clean W(110) surface, surface W atom (bonded to 10 W, and to C and Al of the adsorbate; 0.1 Å above the adsorbate-free surface's top heavy atom) beside reacted AlMe2Cl (split into C2H6Al (on W) and Cl (on W)), surface coverage 0.88 nm⁻²
functional: r2SCAN ΔSCF on r2SCAN+rVV10 geometries
remark: its lab check passed, but had no case like this; other products may be lower
core-level W 4f7/2 binding energy (from the Fermi level, calibrated to one measured line): 31.25 eV
core-level W 4f7/2 binding-energy shift (relative to the substrate's own line): -0.14 eV
initial-state part of the W 4f7/2 shift (relative to the substrate's own line): 0.03 eV
final-state (screening) part of the W 4f7/2 shift (relative to the substrate's own line): -0.17 eV